First-principles data

Calculations on V2WMoS8 in Pmm2 ((010) biaxial strain, ε = -0.75%) with r2SCAN+rVV10 (remark: doubtful) yield a D(E) averaged from about 0.4 eV below to about 0.4 eV above E_F of 0.430 states/eV per atom.
Calculations on PbSnS2 in P4/mmm with PW91 yield a volume of 26.0 Å³/atom.
With DFT (LDA), we obtain for orthorhombic nickel germanide in Pnma (under +2.25% shear between [010] and [001]) a D(E) averaged from about 0.2 eV below to about 0.2 eV above E_F of 0.298 states/eV per atom, a strain energy E_s of 1.661 meV/atom and a shearing stress (τ) of 1.837 GPa.
With DFT-PBEsol, we obtain for WNi in R-3m a D(E) averaged from about 0.2 eV below to about 0.2 eV above E_F of 1.090 states/eV per atom and a mean Fermi velocity ⟨v_F⟩ of 4.260 10⁵ m/s.